transition-state theory on r2SCAN+rVV10 gives the reaction C2H3O2* + H2O → AcOH + OH* at a full inhibitor layer of acetic acid (bound by AcOH → C2H3O2* + ½ H2; 6.7 per nm²) on clean Cu(111) surface (cell footprint 1.48 nm², gas pressure set to 10 Pa) (remark: this method missed its lab check on layers' densities and losses; includes a rearrangement of the surface; other bonds change too) an Arrhenius activation energy for reaction from the adsorbed state (250 °C) of 0.38 eV, a log10 A (s⁻¹), reaction from the adsorbed state, 250 °C of 12.7 and a decadic logarithm of the rate coefficient in s⁻¹ for reaction out of the adsorbed state at 250 °C of 9.0.

transition-state theory on rev-vdW-DF2//r2SCAN+rVV10 gives the reaction RuO4 → RuO3* + O* at a full inhibitor layer of ethanethiol (bound by EtSH → C2H5S* + ½ H2; 6.3 per nm²), less one molecule per cell, on clean Ru(0001) surface (cell footprint 1.57 nm², gas pressure set to 10 Pa) (remark: not checked against measurements; an unconfirmed saddle; its electronic state is in doubt; the inhibitors move aside, over an unknown barrier; with estimated vibrations) an Arrhenius activation energy for reaction from the adsorbed state (250 °C) of 0.37 eV and a decadic logarithm of the rate coefficient in s⁻¹ for reaction out of the adsorbed state at 250 °C of 9.6.

transition-state theory on HSE06-D3(BJ)//r2SCAN+rVV10 gives the reaction O-H* + Hf(NMe2)4 → O-Hf(NMe2)3* + HNMe2 (Hf(NMe2)4 = tetrakis(dimethylamido)hafnium) at a full inhibitor layer of trimethoxy(propyl)silane (bound by Si(nPr)(OMe)3 + H* → SiC5H13O2* + CH4O; 2.8 per nm²), less one molecule per cell, on amorphous SiO<sub>2</sub> with 4.1 OH per 100 Å² of surface (cell footprint 1.45 nm², gas pressure set to 10 Pa) (remark: not checked against measurements; one patch of a glass that a learned potential made; the slab has a lower form; with estimated vibrations) an Arrhenius activation energy for reaction from the adsorbed state (250 °C) of 0.07 eV, a decadic logarithm of the rate coefficient in s⁻¹ for reaction out of the adsorbed state at 250 °C of 10.3, a decadic logarithm of the reverse reaction rate constant, k in s⁻¹, at 250 °C of 3.4, an Arrhenius activation energy of the gaseous product's desorption step, 250 °C of 0.56 eV, a log10 of the first-order rate constant for desorption of the gaseous product in s⁻¹ at 250 °C of 10.4 and a log10 of the reaction probability at 250 °C of -1.5.

transition-state theory on rev-vdW-DF2//r2SCAN+rVV10 gives the reaction Ru(tmm)(CO)3 → Ru(tmm)(CO)2* + CO (Ru(tmm)(CO)3 = tricarbonyl(trimethylenemethane)ruthenium) at a full inhibitor layer of trichloro(propyl)silane (bound by Si(nPr)Cl3 + H* → SiC3H7Cl2* + HCl; 2.6 per nm²), less one molecule per cell, on amorphous Si<sub>3</sub>N<sub>4</sub> film surface with NH<sub>2</sub> and NH site densities of 4.3 and 4.3 nm⁻², respectively (cell footprint 1.16 nm², gas pressure set to 10 Pa) (remark: not checked against measurements; an unconfirmed saddle; its edge-sharing tetrahedra may be unusually reactive; one patch of a glass that a learned potential made; the slab has a lower form; with estimated vibrations) an Arrhenius activation energy for reaction from the adsorbed state (250 °C) of 2.02 eV, a decadic logarithm of the rate coefficient in s⁻¹ for reaction out of the adsorbed state at 250 °C of -6.0, a decadic logarithm of the reverse reaction rate constant, k in s⁻¹, at 250 °C of 11.1 and a log10 of the reaction probability at 250 °C of -20.4.